Calculated properties

crystal; system; functional; remark; lower limit of log10 of the uptake rate on H-covered Ru over that on SiO2 (250 °C); upper limit of log10 of the uptake rate on H-covered Ru over that on SiO2 (250 °C)
Ru(0001), with a full layer of H in fcc hollows versus amorphous SiO2 with 4.1 OH per nm²; "initial uptake of MoCl5 after the inhibitor (dimethylamino)trimethylsilane (100 Pa; a full layer wherever it stays), precursor partial pressure 10 Pa"; transition-state theory on r2SCAN+rVV10 (no better than guessing on published processes); "this method missed its lab check on sticking probabilities; first steps on ideal surfaces, not a film's selectivity; one patch of a glass that a learned potential made; the limits are for a further step that takes 1 s or no time; the slab has a lower form; this approach missed its lab check on selectivity"; 9.4; 14.0